According to HSE06, Mn on Hf's site in HfSiO4 in I41/amd (charge +2, spin 5/2, about Cs symmetry, nucleus: Mn with 6 O at 1.85 to 2.07 Å, part of the defect and with the most spin) (remark: not checked against measurements) has a CQ(⁵⁵Mn) of 23.4 MHz and a η of 0.56.

According to r2SCAN+rVV10, a surface Zr atom (bonded to 5 O, and to I of the adsorbate; 0.8 Å below the adsorbate-free surface's top heavy atom) beside reacted TiI4 (split into I3Ti (on O and Zr) and I (on Zr)) on ZrO2(-111) (monoclinic, clean surface) (adsorbed at a surface density of 0.75 × 10¹⁴ per cm²) (remark: other products may be lower) has a distance from Zr to its nearest bonded O neighbour of 1.92 angstrom, a longest Zr–O bond length of 2.32 angstrom and a r(Zr_surf–I_ads) of 3.33 angstrom.

At the binary-encounter-Bethe (BEB) theory on G0W0 levels//ωB97X-D3(BJ) level, gaseous Si(OEt)4 (name: tetraethoxysilane (TEOS)) (remark: not checked against measurements) shows a rate coefficient for ionization by electron impact (Maxwell–Boltzmann distribution, k_BT_e = 2 eV) of 4.7e-16 m³/s, a rate coefficient for ionization by electron impact (Maxwell–Boltzmann distribution, k_BT_e = 3 eV) of 4.7e-15 m³/s, a rate coefficient for ionization by electron impact (Maxwell–Boltzmann distribution, k_BT_e = 5 eV) of 3.6e-14 m³/s and a rate coefficient for ionization by electron impact (Maxwell–Boltzmann distribution, k_BT_e = 10 eV) of 2.1e-13 m³/s.

According to rev-vdW-DF2//r2SCAN+rVV10, the etch reaction 1/2 La2O3(s) + 3 Hacnac(g) → La(acnac)3(g) + 1.5 H2O(g) (acnac = 4-iminopent-2-en-2-olate) of periodic bulk crystal of La2O3 in P-3m1 (remark: only r2SCAN+rVV10 has a lab check's verdict) has an overall reaction energy per atom removed of 0.85 eV.

At the r2SCAN level, InAs in F-43m (relaxed [111] tensile loading at a fixed hydrostatic pressure of 4 GPa, with the pressurized crystal as the stress and strain reference) shows a [1-10] lateral strain at a longitudinal tensile strain of 25% of -3.2 %.

At the r2SCAN+rVV10 level, the ligand transfer F* + HCl → Cl* + HF, which hands Cl to a top Sc atom (originally bonded to 6 F) on ScF3(100) at its sixfold site (1.62 nm² cell) shows a r(Cl-Sc) at the TS, bond formed of 2.70 angstrom, a r(H-F) at the TS, bond formed of 1.51 angstrom, a hydrogen-chlorine distance in the transition-state geometry, for the bond that breaks of 1.35 angstrom, a fluorine-scandium distance in the transition-state geometry, for the bond that breaks of 2.50 angstrom and a lower bound on ν‡, the imaginary frequency at the saddle point of 109 cm^-1.

At the r2SCAN+rVV10 level, MgCp2 adsorbed on amorphous SiO2 with 4.1 OH per nm² (coverage 0.69 per nm², intact) (remark: this method missed its lab check; partly dissociated, with a bond stretched by over 18%; one small patch, and a learned potential made the glass; the surface is metastable, as it has a lower form) shows an adsorption energy, defined as E(adsorbate/surface) − E(surface) − E(free adsorbate) of -1.13 eV.

At the LC-ωPBE-D3(BJ)/SMD//B3LYP-D4 level, the rupture of the Si–N linkage of Si(NH2)(OH)2-N(SiH3)2, a molecular model of silicon nitride, by HF together with H3PO4 in aqueous medium (3 extra explicit H2O, [preassociated etchant] = 1 M, associative mechanism) (remark: this method missed its lab check; the change with temperature is unreliable; probably overstates the barrier, as another protonated group would leave first; ωB97M-V's Si-N barriers are far below those from measured etch rates) shows a log10 of the per-bond transition state theory rate in s⁻¹ at 80 °C with 1 M preformed etchant complex of 8.1 and a log10 of the per-bond transition state theory rate in s⁻¹ at 160 °C with 1 M preformed etchant complex of 8.7.

According to r2SCAN on HSE06 geometries, a Rh dopant on a Ga site in GaN (charge 0, spin 1, about C3v symmetry, nucleus: Ga with 4 N at 1.94 to 1.96 Å, 3.22 Å from the atom with the most spin, mean of 3 alike) has an atomic spin population (Voronoi partitioning) of 0.006 electrons.

According to r2SCAN+rVV10, a monolayer of SnS-type SnGeTe2 whose upper sublayer holds Ge and Te and whose lower sublayer holds Sn and Te (initialized with a polar distortion and relaxed) (remark: not checked against measurements) has a VBM relative to the vacuum level above, at 0.80 of the Γ–X line measured from Γ of -4.486 eV and a conduction band minimum relative to the vacuum above (at 0.12 of the way from Y to S) of -3.509 eV.

At the HSE06 on r2SCAN geometries level, a Zn atom (bonded to 4 O; 2.44 Å from the defect) at an O vacancy (charge +2; the missing O was bonded to 1 Ga and 3 Zn; nearest metals Ga at 2.1 Å, Zn at 2.2 Å, Zn at 2.3 Å, Zn at 2.4 Å and Zn at 3.7 Å) in amorphous gallium zinc oxide with an atomic Ga:Zn ratio of 1:1 (remark: such values missed their lab check; a learned potential made the glass) shows a ⁶⁷Zn C_Q of 44.9 MHz.

According to PBEsol, the band of the bend of GeH bonded to Ge and two Si (2 modes per cell) at the reacting site after the step Si-H* + Hf(NMe2)4 → Si-Hf(NMe2)3* + HNMe2 on Si0.5Ge0.5(100)-(2×1) with the single dangling bond of every dimer atom passivated by H (slab model with a cell area of 1.2 nm²) (remark: not checked against measurements; one random arrangement of the alloy; the product may have lower forms) has an IR intensity per cell with the field normal to the surface of 0.7 km/mol.

According to r2SCAN molecular dynamics, the recoil ejection of Cu from the surface of clean Cu(100) (8.799 eV recoil of the topmost Cu atom (8 Cu-Cu bonds to the surface) at 50° to the outward normal, random open azimuth, 1.01 nm² supercell, 0 K, one trajectory) (remark: may be off, as the trajectory didn't conserve energy well) has a vertical rise Δz of Cu at 128.06 fs of 3.50 angstrom and a vertical rise Δz of Cu at 164.03 fs of 4.00 angstrom.

According to PBEsol, the band of the antisymmetric Si-C stretch of CH3 bonded to Si (mixed with the rock of CH3 bonded to Si; 2 modes per cell) at the reacting site after the step O-H* + SiMe3(NMe2) → O-SiMe3* + HNMe2 on (110) surface of GaAs with one OH group bonded to each outermost gallium and one hydrogen atom to each outermost arsenic (slab model with a cell area of 1.4 nm²) (remark: the product may have lower forms) has a mean bond distance of the stretching bonds of 1.873 angstrom.

At the HSE06 ΔSCF level, a Si atom (bonded to 3 O at 1.64 to 1.65 Å and 1 Si at 2.48 Å; 1.4 Å from the defect's centre; 5.4 Å into the amorphous SiO2 from the interface at the C face (000-1) of 4H-SiC) at an O vacancy (charge 0; 4.3 Å into the amorphous SiO2 from the interface at the C face (000-1) of 4H-SiC) in a stack of nitrided SiO2 on the polar faces of 4H-SiC (remark: atoms' shifts narrowly missed their lab check; one small model of the interface; the frozen core made Si's shifts 12% too large in test molecules) shows a Si 2p binding energy shift with respect to the same atom without the defect of -0.64 eV.

At the RPBE+D4 level, Ag diffusion along the coincidence interface of Cu(111) with two sheets of graphene (12:13 interface supercell, layers twisted by 16.1°, graphene lattice strained -1.5% and -1.5%) (remark: the same calculation in r2SCAN missed its lab check; an idealized interface; its electronic state is unsure; its dispersion energy is unsure) shows an Ag interstitial/interstitialcy migration energy, [-101] direction of 0.74 eV and an Ag interstitial/interstitialcy migration energy, [1-21] direction of 0.74 eV.

At the ωB97M-V/C-PCM//B3LYP-D4 level, the aqueous cleavage of the Si-N bond of Si(CH3)2(NH2)-NHSiH3 (a cluster model of SiCN) by HF with HCl (3 further explicit waters, etchant at 1 mol/L, its parts already together, associative path) (remark: this method missed its lab check; in ωB97M-V/SMD it lies below a neighboring minimum, so is no barrier from that side) shows a G(TS2) − G(separated reactants) for H transfer at 25 °C of -45.4 kJ mol⁻¹.

At the rev-vdW-DF2 level, the reaction Cu(P(CH3)3)(Cp)* → Cu(Cp)* + P(CH3)3* on Al-terminated θ-CuAl2(001) precovered with 6.6 CH3 per nm² (periodic surface cell of 1.83 square nanometres) (remark: the surface itself rearranges; the layer rearranges into a higher form than its reference, and a lower one may exist) shows a stretched Cu-P bond length in the TS geometry (bond breaking) of 2.79 angstrom, a TS imaginary mode frequency with a frozen slab (absolute value) of 57 cm^-1, a Bader charge on the adsorbate in the transition state (net) of -0.89 e and a zero-point energy contribution to the forward activation barrier of -0.02 eV.

According to r2SCAN, NbN in Fm-3m (compression ∥ [100], all other σij = 0) (remark: in r2SCAN the structure is unstable, or nearly so, even before it's strained) has a transverse strain ε⊥ orthogonal to [010] and the load under an applied compressive strain of 12% of 3.1 %, a transverse strain ε⊥ orthogonal to [010] and the load under an applied compressive strain of 14% of 4.0 %, a transverse strain ε⊥ orthogonal to [010] and the load under an applied compressive strain of 16% of 4.9 %, a transverse strain ε⊥ orthogonal to [010] and the load under an applied compressive strain of 18% of 6.4 %, a transverse strain ε⊥ orthogonal to [010] and the load under an applied compressive strain of 20% of 8.1 % and a transverse strain ε⊥ orthogonal to [010] and the load under an applied compressive strain of 22% of 9.9 %.

At the RPBE on r2SCAN geometries level, the Ga primary knock-on atom (PKA) in ordered In0.5Ga0.5As (CuAu-ordered zinc blende, PKA bonded to 4 As, 144-atom supercell, 0 K, recoil along [-0.61 -1 0.69], 12° from the nearest bond direction, impact parameter 0.5 Å to the As atom 2.4 Å ahead, single trajectory at E_PKA = 15.7 eV) (remark: not checked against measurements) shows a total formation energy of the relaxed residual defects of 5.05 eV.

According to rev-vdW-DF2//r2SCAN+rVV10, the etch step (*N)(*O)2Si(NH2) + HCl(g) → (*N)(*O)SiCl(NH2) + *OH (HCl breaking the Si-O back bond) on amorphous Si2N2O terminated with 1.7 NH2, 3.4 OH and 3.4 NH groups per nm² (at the silicon atom that originally has 1.63 and 1.64 Å Si-O bonds and 1.71 and 1.72 Å Si-N bonds, losing the 1.63 Å bond, 1.18 nm² per cell) (remark: not checked against measurements; a proton is already shared or passed in the adsorbed state; one patch of a glass that a learned potential made; one site of one small amorphous model; the surface is metastable, as it has a lower form) has an adsorption energy E_ads before reaction (negative = exothermic) of -0.79 eV.

According to HSE06 on r2SCAN geometries, an O atom (bonded to 3 In and 1 Zn at 2.06 to 2.25 Å) in amorphous indium zinc oxide with an atomic In:Zn ratio of 5:1 (defect-free, melt-quenched sample 5) (remark: such values missed their lab check; a learned potential made the glass) has an oxygen-17 quadrupolar coupling C_Q of -3.85 MHz.

According to B3LYP-D4/C-PCM with no outer waters, [TiF3(OH)2]2− in water (trigonal-bipyramidal geometry, spin doublet) has a r(O–H) for the most positive H of 0.969 angstrom, a zero-point energy (ZPE) of 78.1 kJ mol⁻¹ and a coordination number of titanium of 5.

According to HSE06 ΔSCF on r2SCAN+rVV10 geometries, a surface Hf atom (bonded to 3 O and 4 F, and to F of the adsorbate; 2.1 Å below the adsorbate-free surface's top heavy atom) beside intact adsorbed XeF2 on fluorinated monoclinic HfO2(-111), with 18.3 F per nm² (coverage 0.76 per nm²) (remark: its lab check passed, but had no case like this; the surface is metastable, as it has a lower form; a bond of the surface opens; less sure for a transition metal in a compound) has a XPS chemical shift of Hf 4f7/2 from the substrate component of 1.07 eV.